Calculations on ScSiS3 [C2/m, #12] with r2SCAN meta-GGA yield a bulk modulus of 27 GPa.
With r²SCAN+rVV10, we obtain for CaMg3ZnO5 [R3m] a formation energy of -2.73 eV per atom.
With r2SCAN meta-GGA, we obtain for a (001)-oriented surface of Sr4O3(O2) [P4/mmm, #123] a surface energy of 0.35 J/m².
With r2SCAN meta-GGA, we obtain for a neutral oxygen vacancy defect (Vac_O) in strontium copper protactinium oxide Sr2CuPaO6 [P21/c, #14] a change of the net moment by a vacancy of 1.99 μB.
With r²SCAN+rVV10, we obtain for ordered YTe0.5Se0.5 [R-3m, #166] a formation energy of -1.81 eV per atom.
Calculations on a (010)-oriented surface of lead zirconium oxide Pb2ZrO6 [Pbcn, #60] (on: anion) with r2SCAN meta-GGA yield an adsorption energy of H on an anion of -1.54 eV.
With r²SCAN0, we obtain for LiSr15(O2)16 [C2] a formation energy of -1.97 eV per atom.
With r2SCAN meta-GGA, we obtain for the magnesium zinc vanadium selenide Mg11Zn4VSe16 [I4/mmm, #139] a volume of 20.0 Å³ per atom.